Calculated properties

PBE predicts that VNbP2 (Imm2) (-3% biaxial strain in the (001) plane) has a maximum first-shell bond length around vanadium of 2.407 Å and an ε⊥ (normal to the (001) plane) of 3.157 %.
r2SCAN gives Hf2VN3 (P-3m1) (+2.4% biaxial strain in the (11-20) plane) (remark: doubtful) a maximum first-shell bond length around vanadium of 2.426 Å.
PBE gives HfTiV2O8 (P2) (-0.8% biaxial strain in the (001) plane) a maximum first-shell bond length around vanadium of 2.002 Å and an ε⊥ (normal to the (001) plane) of 1.043 %.
PBEsol gives AlVHf3Si3 (Pm) (+1.2% uniaxial strain along [010]) a maximum first-shell bond length around vanadium of 2.779 Å and a mean ε_trans of -0.386 %.
PBE predicts that V3HfSi4 (Pmm2) (-1% biaxial strain in the (100) plane) has a maximum first-shell bond length around vanadium of 3.210 Å and an ε⊥ (normal to the (100) plane) of 1.535 %.
PBE predicts that NbVO4 (Pmma) (+1.5% uniaxial strain along [010]) has a maximum first-shell bond length around vanadium of 2.058 Å and a mean ε_trans of -0.518 %.
PBEsol predicts that NbV2TiO8 (Cmm2) has a maximum first-shell bond length around vanadium of 2.020 Å.
PBEsol gives AgSeVO5 (Pbcm) a maximum first-shell bond length around vanadium of 1.994 Å.